DFT results

Compound; Symmetry; Case; Theory; Remark; Net spin on all the Ga atoms [electrons]; Net spin on all the Mn atoms [electrons]; Net spin on all the N atoms [electrons]
wurtzite GaN; P63mc; Mn on Ga's site next to a vacancy of Ga, charge +1, spin 2, about C1 symmetry; r2SCAN on HSE06 geometries; "a state with opposed spins is lower; the ground state is unsure"; 0.07; 1.94; 2.00